Computed values

1. Hg2P3Cl (space group C2/c): r²SCAN conduction-band effective mass 0.38 mₑ
2. BaCo2(PO4)2 (space group R-3): r2SCAN+U conduction-band effective mass 6.60 mₑ
3. cotunnite HfO₂: r²SCAN conduction-band effective mass 0.89 mₑ
4. Cs₂SrCd₂O₄ (space group C2/m): r²SCAN conduction-band effective mass 0.41 mₑ
5. CsSnSe₃ (space group P1̄): r2SCAN+rVV10 conduction-band effective mass 0.61 mₑ
6. Ca₂Al₂O₅ (space group Fmmm): r²SCAN conduction-band effective mass 0.49 mₑ
7. Fr2LiYbBr6 (space group Fm-3m): r2SCAN+rVV10 conduction-band effective mass 19.00 mₑ
8. KYb(CO3)2 (space group C2/c): r²SCAN conduction-band effective mass 24.00 mₑ
9. AgCrF₆ (space group P1̄): r2SCAN+U conduction-band effective mass 5.80 mₑ
10. Ba₅As₂PO (space group Cmc2₁): r2SCAN+rVV10 conduction-band effective mass 2.30 mₑ
11. AsSe₂ (space group C2/m): r2SCAN+rVV10 conduction-band effective mass 0.27 mₑ
12. Cs₂Mg₂W₃O₁₂ (space group P2₁3): r²SCAN conduction-band effective mass 3.30 mₑ